Computed values

Within r2SCAN, cubic YbAu2In (Fm-3m) is found to have an energy of formation of -0.71 eV/atom. cubic LaMgAg4 (F-43m) was studied in r2SCAN, where its energy of formation equals -0.22 eV/atom.